Calculated properties

r2SCAN with half a core hole run on amorphous In-Ga-Zn-O (In:Ga:Zn = 2:1:3), mean spectrum of 8 random O atoms, defect-free quenched configuration #5, spectral broadening 1 eV, measured ZnO peak used as the energy calibration standard (remark: such values missed their lab check; a learned potential made the glass) finished: X-ray absorption onset E_onset at the O K edge (0.25 Mb criterion) = 532.07 eV, normalized first moment of the O K-edge XAS spectrum over 528–548 eV = 538.85 eV, oxygen K-edge absorption peak energy (1st of 2 peaks) = 534.8 eV, O K-edge photoabsorption peak location (no. 2 of 2) = 537.9 eV
DFT-HSE06 run on sapphire (Al2O3), Ir_i, most stable configuration of each charge state (remark: the same atoms are lower as another defect; the supercell may bias an open shell's anisotropy; not checked against measurements) finished: (+3/+2) charge transition level above the VBM at -1.5% hydrostatic volume change = 4.220 eV, (+3/+2) charge transition level above the VBM at +1.5% hydrostatic volume change = 4.260 eV, (+3/+2) charge transition level above the VBM at -2% biaxial strain in the (001) plane = 4.423 eV, (+3/+2) charge transition level above the VBM at +2% biaxial strain in the (001) plane = 3.868 eV, ε(+3/+2) − E_VBM for the lowest-energy orientation under [100] uniaxial stress at -1% strain = 4.250 eV, ε(+3/+2) − E_VBM for the lowest-energy orientation under [100] uniaxial stress at +1% strain = 4.146 eV